Simulation summary

* reaction Pt(CH3)2(CO)2(g) + 5/2 O2(g) → Pt(s) + 2 CO2(g) + 2 CO(g) + 2 H2(g) + H2O(g): RPBE//rev-vdW-DF2 (remark: this method missed its lab check, putting depositions too far uphill) electronic energy of reaction -8.46 eV, ΔG at 200 °C with each gas at 1 bar -10.72 eV, ΔG at 300 °C with each gas at 1 bar -11.12 eV, ΔG at 400 °C with each gas at 1 bar -11.52 eV
* theta-Al2O3 (space group C2/m), complex formed by an Al vacancy defect and a Hf dopant on an Al site, charge -1, spin 1/2, on the Al site with 4 O at a mean 1.77 Å and the Al site with 6 O at a mean 1.93 Å, about Cs symmetry, nucleus: Al with 6 O at 1.84 to 2.05 Å, 1.89 Å from the atom with the most spin, mean of 2 alike: HSE ²⁷Al CQ 3.65 MHz, asymmetry parameter η 0.36, local spin population from Voronoi analysis -0.005 electrons, PAW-sphere s spin population of the atom -0.003 electrons, Np↑ − Np↓ in the atom's PAW sphere -0.005 electrons, integrated d spin density inside the atomic PAW sphere -0.001 electrons
* GaN, complex formed by H at an interstitial site and a Sn dopant on a Ga site, net spin moment: 1 μB for charge +1, 0 μB for charge 0, metastable defect configuration for charge +1: HSE (remark: one charge is never the lowest (negative U); such values missed their lab check) E(q = +1, Req of q = 0) − E(q = +1, Req of q = +1) 0.79 eV, mean number of phonons emitted (Huang–Rhys factor) on relaxing in charge state +1 from the charge 0 geometry 19, accepting-mode phonon energy ħΩ for charge state +1, along the +1/0 configuration coordinate 38 meV, E(q = 0, Req of q = +1) − E(q = 0, Req of q = 0) 1.11 eV, mean number of phonons emitted (Huang–Rhys factor) on relaxing in charge state 0 from the charge +1 geometry 21, accepting-mode phonon energy ħΩ for charge state 0, along the +1/0 configuration coordinate 49 meV
* monoclinic O2Zr (space group P21/c), Os dopant on a Zr site, charge 0, spin 1, about C1 symmetry, nucleus: Zr with 7 O at 2.05 to 2.26 Å, 3.19 Å from the atom with the most spin: r2SCAN on HSE06 geometries (remark: not checked against measurements) ⁹¹Zr nuclear quadrupole coupling constant (NQCC) -21.6 MHz
* the transition state of the gas-phase protolysis SiBr3I + HI → SiBr2I2 + HBr, singlet path: ωB97X-D3(BJ) r(Si–Br) for the bond being broken 2.47 Å, MBO(Si–Br) for the breaking bond 0.71, r(H–I) for the bond being broken 2.05 Å, MBO(H–I) for the breaking bond 0.32, distance between the Si and I atoms of the bond being made 2.71 Å, Mayer bond order of the incipient Si···I bond 0.74
* HfSiO4 in non-crystalline form, reaction Si-O + HCl → Si-Cl + H-O of one molecule with one Si-O bond, averaged over 2 representative bonds: r2SCAN on r2SCAN+rVV10 geometries (remark: barely checked against measurements; a learned potential made the glass; probably about 0.2 eV too low, to judge by coupled cluster on molecules; the search is unsure in glasses with a metal; many such bonds gave no path; the molecule may have easier ways to react; at some sites the attacked bond doesn't fully break; at some sites it includes the molecule's move from another atom, where it may react more easily) Ea (from the molecule's lowest state next to the bond) 1.31 eV
* hydroxylated α-cristobalite SiO2(101) (single silanols, 4.9 OH/nm²), band of the bend of OH bonded to Si (mixed with the Si-O stretch of OH bonded to Si; bend of CH bonded to two C and Hf; one mode per cell) at the reacting site after the step O-H* + HfCp2Me2 → O-Hf(C5H5)2Me* + CH4, 1.6 nm² surface cell: rev-vdW-DF2 (remark: not checked against measurements; the product may have lower forms) surface-normal component of the infrared intensity per cell 130 km/mol
* interstitial oxygen near the interface between amorphous HfO2 and the underlying amorphous InGaZn4O7, 0.1 Å into the amorphous InGaZn4O7 from interface 2, bonded to 2 O at charge +2, bonded to 1 Ga + 1 Hf + 1 Zn at charge -2, Fermi level at the VBM of amorphous InGaZn4O7, against O2 molecules: r²SCAN (remark: one site in one model; not checked against measurements) formation energy of the +2 charge state 0.33 eV, formation energy of the +1 charge state -0.23 eV, formation energy of the 0 charge state 0.63 eV, formation energy of the -1 charge state 1.78 eV
* process H2O + Si(OH)(GeH3)2(SiH3) → Si(OH)2(GeH3)(SiH3) + GeH4 in the aqueous phase, non-ionized species at 1 mol·L⁻¹ in pure water, solvent not modeled explicitly: r2SCAN-D4/SMD//B3LYP-D4 (remark: checked against only a few measurements) change in Gibbs energy on reaction at 25 °C -79.9 kJ/mol
* TiN(001)/a-SiO2/TiN(001) stack with 1.7 extra O atoms per nm², Si atom (bonded to 2 O at 1.63 to 1.70 Å and 2 N at 1.64 to 1.76 Å; bonded to the added N; 2.1 Å into the amorphous SiO2 from the electrode's outer plane) at N on O's site (1.9 Å into the amorphous SiO2 from the electrode's outer plane) in a stack: PBEsol ΔSCF on r2SCAN geometries (remark: atoms' shifts narrowly missed their lab check; one small model of the interface; the shift's zero is unsure by a few tenths of an eV; the frozen core made Si's shifts 12% too large in test molecules) Si 2p BE shift (reference: mean peak position in defect-free amorphous SiO2, 3–5.5 Å from the metal) -1.44 eV, frozen-orbital (initial-state) contribution to the Si 2p BE shift relative to the mean line of defect-free amorphous SiO2 at 3–5.5 Å from the metal -0.57 eV, Si 2p ΔBE, final-state part (ref. mean line 3–5.5 Å from the metal in defect-free a-SiO2) -0.87 eV
* Si(111), with one H on each top Si atom, ordered monolayer of the alkene C9H10 (Si-H* + R-CH=CH2 → Si-CH2CH2R*, R = benzyl), 3.91 molecules per nm², 2 per cell: rev-vdW-DF2 (remark: not checked against measurements) ΔE_rxn per molecule (vs uncoated surface + gas, negative if favourable) -1.82 eV, reaction energy per unit area relative to the uncoated surface and gas-phase molecules (negative = favorable) -7.1 eV/nm²
* anatase O2Ti (space group I41/amd), Ni dopant on a Ti site, charge -2, spin 1, about D2d symmetry, nucleus: Ti with 6 O at 1.83 to 2.00 Å, 3.74 Å from the atom with the most spin, mean of 4 alike: DD-PBE0 on HSE06 geometries local spin population from Voronoi analysis 0.016 electrons
* zircon-type O4SiZr, Re dopant on a Zr site: r2SCAN with HSE06 band edges (remark: spin-orbit coupling matters here, and is left out; less sure for a partly filled d or f shell; the host's gap may be too narrow) (2+/3+) defect level above the top of the valence band 1.06 eV, (2+/3+) defect level below the bottom of the conduction band 5.39 eV, (1+/2+) defect level above the top of the valence band 2.13 eV, (1+/2+) defect level below the bottom of the conduction band 4.32 eV, (0/1+) defect level above the top of the valence band 3.16 eV, (0/1+) defect level below the bottom of the conduction band 3.29 eV
* hexagonal La2O3, Fe dopant on a La site, spin state with total moment 5 μB for defect charge 0 and 4 μB for defect charge -1: r²SCAN (remark: one vibration describes it poorly; such values missed their lab check) mean number of phonons emitted (Huang–Rhys factor) on relaxing in charge state 0 from the charge -1 geometry 30, accepting-mode phonon energy ħΩ for charge state 0, along the 0/-1 configuration coordinate 51 meV, mean number of phonons emitted (Huang–Rhys factor) on relaxing in charge state -1 from the charge 0 geometry 41, accepting-mode phonon energy ħΩ for charge state -1, along the 0/-1 configuration coordinate 23 meV
* clean Mo(100) surface after addition of 1.3 N/nm², recoil ejection of MoN from the surface, 8.047 eV outward recoil normal to the surface applied to all of MoN including shared ligands, one trajectory, 9 Mo-Mo and 4 N-Mo bonds to the surface, Mo 0.60 Å below the highest atom, A = 0.79 nm², T = 0 K: r2SCAN molecular dynamics ΔPE at 190.84 fs 6.17 eV, ΔPE at 202.06 fs 6.89 eV
* gaseous Ni(acac)2, name: bis(acetylacetonato)nickel: binary-encounter-Bethe (BEB) theory on G0W0 levels//ωB97X-D3(BJ) (remark: not checked against measurements; a ground state's spin is unsure; spin-contaminated) total EI cross section (70 eV) 35.1 Å², total EI cross section (100 eV) 35.2 Å², total EI cross section (200 eV) 29.5 Å², total EI cross section (500 eV) 18.2 Å², total EI cross section (1000 eV) 11.3 Å²